DFT results

When the (001) face of Ag3PO4 (C2/c, No. 15) (terminated by a half layer of Ag, with Ag and O beneath, from the bulk band edges) is calculated with r2SCAN, the electron affinity is 4.6 eV.

We ran r2SCAN+rVV10 on the (001) face of rubidium sulfide Rb2S5 (P212121, No. 19) (Rb-terminated, with S beneath, from the bulk band edges) and found that its electron affinity is 1.7 eV.